Calculated properties

When orthorhombic Ta₃Be₂Si (Cmcm, No. 63) is calculated with DFT-LDA, the net moment is 0.0 μB per atom.
We ran r2SCAN meta-GGA on hexagonal PbHf₃N₂ (P6₃/mmc, No. 194) and found that its net moment is 0.0 μB per atom.
We ran r2SCAN meta-GGA on orthorhombic AuPS (Pnma, No. 62) and found that its net moment is 0.0 μB per atom.
We ran r2SCAN meta-GGA on Ag2GaO3 (C2/m) and found that its net moment is 0.0 μB per atom.
We ran r²SCAN+rVV10 on monoclinic LiLu₂CuSe₄ (P2/m, No. 10) and found that its net moment is 0.0 μB per atom.
When LiCuAl2S4 (P21) is calculated with r2SCAN meta-GGA, the net moment is 0.0 μB per atom.
When rhombohedral Sr₃Cd₂As₂Se₂ (R-3m, No. 166) is calculated with r²SCAN+rVV10, the net moment is 0.0 μB per atom.
We ran r²SCAN+rVV10 on trigonal Ca₂YAgAsBr₅ (P-3m1, No. 164) and found that its net moment is 0.0 μB per atom.
We ran r2SCAN meta-GGA on cubic Tb₄ReGa₁₂ (Im-3m, No. 229) (remark: 4f moments left out) and found that its net moment is 0.0 μB per atom.
When orthorhombic germanium monosulfide (Ama2, No. 40) is calculated with r²SCAN+rVV10, the net moment is 0.0 μB per atom.
We ran r2SCAN meta-GGA on LaY10Ta4TcO28 (P2) and found that its net moment is 0.0 μB per atom.
We ran DFT (PBEsol) on triclinic CsSe₄S₅ (P-1, No. 2) and found that its net moment is 0.0 μB per atom.
We ran r2SCAN meta-GGA on triclinic Y₃Mn₄Fe₄ScO₁₆ (P1, No. 1) and found that its net moment is 0.0 μB per atom.
We ran r2SCAN meta-GGA on Ca3AgSi3 (Imm2) and found that its net moment is 0.0 μB per atom.
When monoclinic Cs₈USn₇I₈O₄₈ (C2, No. 5) is calculated with r2SCAN meta-GGA, the net moment is 0.0 μB per atom.
When orthorhombic nickel germanide is calculated with DFT (PBEsol), the net moment is 0.0 μB per atom.
We ran r2SCAN meta-GGA on CaAg5Al7 (Imm2) and found that its net moment is 0.0 μB per atom.
We ran r²SCAN+rVV10 on hexagonal Zn(OH)Cl (P6₃mc, No. 186) and found that its net moment is 0.0 μB per atom.
When rhombohedral Sn₄TeBr₆ (R3, No. 146) is calculated with r²SCAN+rVV10, the net moment is 0.0 μB per atom.
We ran r²SCAN+rVV10 on monoclinic Mg₂Cd₅Sb₂Te₄ (C2/c, No. 15) and found that its net moment is 0.0 μB per atom.
When tetragonal Sr₁₁P₆O₂ (P-4m2, No. 115) is calculated with r2SCAN meta-GGA, the net moment is 0.0 μB per atom.
We ran r2SCAN meta-GGA on orthorhombic Cu₉Al (Pmma, No. 51) and found that its net moment is 0.0 μB per atom.
When cubic HfV₂₆C₂₇ (Fm-3m, No. 225) is calculated with DFT (PBEsol), the net moment is 0.0 μB per atom.
When tetragonal Sc₂CuSi (I4₁md, No. 109) is calculated with r²SCAN+rVV10, the net moment is 0.0 μB per atom.
When orthorhombic KCuHfTe₃ (Cmcm, No. 63) is calculated with r²SCAN+rVV10, the net moment is 0.0 μB per atom.
When BeB2O4 (Cc) is calculated with r²SCAN+U, the net moment is 0.0 μB per atom.
We ran r2SCAN meta-GGA on cubic PtGeSe (P2₁3, No. 198) and found that its net moment is 0.0 μB per atom.
We ran r2SCAN meta-GGA on triclinic K₉HC₁₃O(OH)₈ (P-1, No. 2) and found that its net moment is 0.0 μB per atom.
When monoclinic TmMoO₄Cl (C2/m, No. 12) is calculated with r2SCAN meta-GGA (remark: 4f moments left out), the net moment is 0.0 μB per atom.
When Ba3Si2Te2 (P2/c) is calculated with r²SCANh, the net moment is 0.0 μB per atom.
When Sc2Mn3Al9 (Cmcm) is calculated with r2SCAN meta-GGA, the net moment is 0.5 μB per atom.
When cubic CuZn₆AlSe₈ (F-43m, No. 216) is calculated with r²SCAN+rVV10, the net moment is 0.0 μB per atom.